compound  symmetry  case  method  remark  result
LiB13C2  Imma  n-type carriers  r2SCAN + spin-orbit coupling  -  thermopower at 300 K for a doping level of 1e+18 cm⁻³ -567 uV/K; thermopower at 300 K for a doping level of 1e+19 cm⁻³ -370 uV/K; thermopower at 300 K for a doping level of 1e+20 cm⁻³ -183 uV/K; thermopower at 300 K for a doping level of 1e+21 cm⁻³ -61 uV/K
InBiSe3  R3m  n-type carriers  HSE06 + spin-orbit coupling  -  thermopower at 300 K for a doping level of 1e+18 cm⁻³ -330 uV/K; thermopower at 300 K for a doping level of 1e+19 cm⁻³ -146 uV/K; thermopower at 300 K for a doping level of 1e+20 cm⁻³ -47 uV/K
SrCa(O2)2  C2  holes  HSE06 + spin-orbit coupling  -  thermopower at 300 K for a doping level of 1e+18 cm⁻³ 581 uV/K; thermopower at 300 K for a doping level of 1e+19 cm⁻³ 384 uV/K; thermopower at 300 K for a doping level of 1e+20 cm⁻³ 196 uV/K; thermopower at 300 K for a doping level of 1e+21 cm⁻³ 82 uV/K
Mg2Si2AsP3  C2  holes  r2SCAN + spin-orbit coupling  -  thermopower at 300 K for a doping level of 1e+18 cm⁻³ 423 uV/K; thermopower at 300 K for a doping level of 1e+19 cm⁻³ 244 uV/K; thermopower at 300 K for a doping level of 1e+20 cm⁻³ 155 uV/K; thermopower at 300 K for a doping level of 1e+21 cm⁻³ 94 uV/K
Ta4Li2O11  R-3c  n-type carriers  r2SCAN + spin-orbit coupling  -  thermopower at 300 K for a doping level of 1e+18 cm⁻³ -649 uV/K; thermopower at 300 K for a doping level of 1e+19 cm⁻³ -451 uV/K; thermopower at 300 K for a doping level of 1e+20 cm⁻³ -257 uV/K; thermopower at 300 K for a doping level of 1e+21 cm⁻³ -80 uV/K
CuP2  P2_1/c  hole transport  r2SCAN + spin-orbit coupling  The undoped crystal's own electrons and holes change the coefficient by 10 μV/K or more up to 10¹⁸ per cm³ at 900 K, and the second set's often at heavier doping and lower temperature too. Those values hang on the gap, and on giving electrons and holes the same relaxation time. r2SCAN usually makes a gap too narrow. HSE06 gives these bands a gap of 1.52 eV  thermopower at 300 K for a doping level of 1e+18 cm⁻³ 592 uV/K; thermopower at 300 K for a doping level of 1e+19 cm⁻³ 395 uV/K; thermopower at 300 K for a doping level of 1e+20 cm⁻³ 208 uV/K; thermopower at 300 K for a doping level of 1e+21 cm⁻³ 73 uV/K
delafossite CuSmO2  -  hole transport  r2SCAN + spin-orbit coupling  -  thermopower at 300 K for a doping level of 1e+18 cm⁻³ 736 uV/K; thermopower at 300 K for a doping level of 1e+19 cm⁻³ 539 uV/K; thermopower at 300 K for a doping level of 1e+20 cm⁻³ 352 uV/K; thermopower at 300 K for a doping level of 1e+21 cm⁻³ 199 uV/K
BiInNi2Zr2  I-42d  hole transport  HSE06 + spin-orbit coupling  -  thermopower at 300 K for a doping level of 1e+18 cm⁻³ 614 uV/K; thermopower at 300 K for a doping level of 1e+19 cm⁻³ 416 uV/K; thermopower at 300 K for a doping level of 1e+20 cm⁻³ 222 uV/K; thermopower at 300 K for a doping level of 1e+21 cm⁻³ 68 uV/K